formula & space group & measured & method & result \\
\hline
tetragonal Au₂SmGe₂ & #139 & - & DFT-PBEsol & energy to lift an f electron into the empty bands, in the Hubbard-I limit 6.3 eV \\
monoclinic Na₂Sb₂C₂O₄F₆ & #15 & - & r2SCAN+rVV10 & formation energy -2.13 eV/atom \\
double perovskite ReCrCa₂O₆ & - & - & r2SCAN+rVV10 & calculated band gap 0.00 eV \\
MnPtBe2 & Fm-3m & - & DFT-r2SCAN & bulk modulus 168 GPa \\
CuFeO2 & I-42d & CuFeO2 (R-3m): formation enthalpy -512.9 kJ/mol (298 K) & r2SCAN+U & formation energy -1.14 eV/atom \\
orthorhombic AuAgSr₂P₂ & #51 & - & r2SCAN+rVV10 & volume 22.8 Å³/atom \\
tetragonal Ni₆FeMn & #123 & - & DFT-r2SCAN & density 8.73 g/cm³; energy above competing phases -2 meV/atom; cohesive energy 4.65 eV/atom; states at Fermi level 0.43 per eV per atom \\
rhombohedral Ba₂NBr & #166 & - & r2SCAN+rVV10 & magnetic moment 0.00 μB/atom \\
tetragonal NbRb₃Se₄ & #114 & - & DFT-PBE & calculated band gap 1.89 eV \\
tetragonal CrBaSe₂ & #129 & - & DFT-PBE & largest atomic moment 3.30 μB; magnetisation 0.00 T; size of the spin polarisation at Fermi level 0.0 %; lead of parallel spins over the best other order -5 meV per magnetic atom \\
hexagonal VZrS₂ & #194 & - & DFT-r2SCAN & formation energy -1.56 eV/atom \\
tetragonal Be₄YKN₄ & #124 & - & r2SCAN+rVV10 & density 3.39 g/cm³; energy above competing phases 102 meV/atom; cohesive energy 5.16 eV/atom \\
monoclinic VCrO₅ & #9 & - & r2SCAN+U & density 3.19 g/cm³ \\
tetragonal LiNaO & #129 & - & DFT-r2SCAN & density 2.57 g/cm³; energy above competing phases 8 meV/atom; cohesive energy 3.49 eV/atom \\
tetragonal Th₂SrPN₅ & #140 & - & DFT-r2SCAN & formation energy -1.55 eV/atom \\
orthorhombic Al₂MgLa₂ & #65 & - & DFT-r2SCAN & volume 27.8 Å³/atom \\
tetragonal scandium oxide fluoride & #119 & - & DFT-HSE06 & calculated least direct gap 6.02 eV; density 3.17 g/cm³ \\
trigonal ordered LiI₀.₅Cl₀.₅ & #156 & - & DFT-HSE06 & calculated least direct gap 5.00 eV \\
orthorhombic SnBa₂Te₃ & #44 & - & DFT-HSE06 & calculated least direct gap 2.43 eV \\
ZnMnO(PO4) & C2/c & - & r2SCAN+U & largest atomic moment 3.30 μB; magnetisation 0.00 T; lead of parallel spins over the best other order -2 meV per magnetic atom \\
tetragonal PdHf₂ & #140 & - & DFT-PBE & magnetic moment 0.00 μB/atom \\
tetragonal ThPSe & #129 & - & DFT-r2SCAN & formation energy -1.64 eV/atom \\
monoclinic MnCsHP₃O₁₀ & #5 & - & DFT-r2SCAN & magnetic moment 0.00 μB/atom \\
CsSrMn3As3 & P4/nmm & - & r2SCAN+rVV10 & calculated band gap 0.61 eV \\
orthorhombic IrNi₂W & #31 & - & DFT-r2SCAN & formation energy -0.21 eV/atom \\
Li2EuIn2Ge2 & R-3m & - & r2SCAN+rVV10 & shear modulus 29.6 GPa; Young's modulus 74 GPa \\
LaO2 & Fm-3m & - & DFT-PBE & formation energy -2.64 eV/atom \\
monoclinic VB₃O₆ & #15 & - & r2SCAN+U & formation energy -2.59 eV/atom \\
orthorhombic perovskite potassium metaniobate & - & bulk modulus 143 GPa (orthorhombic, 300 K, isothermal, Murnaghan fit up to 12 GPa, X-ray diffraction under pressure) & r2SCAN+rVV10 & bulk modulus 141 GPa \\
tetragonal Ni₂FeCr & #123 & - & DFT-r2SCAN & magnetic moment 0.03 μB/atom \\
triclinic FeAgCl₆ & #2 & - & r2SCAN+rVV10 & density 3.32 g/cm³; energy above competing phases 52 meV/atom; cohesive energy 2.76 eV/atom \\
monoclinic VCdO₃Cl & #12 & - & r2SCAN+rVV10 & bulk modulus 85 GPa \\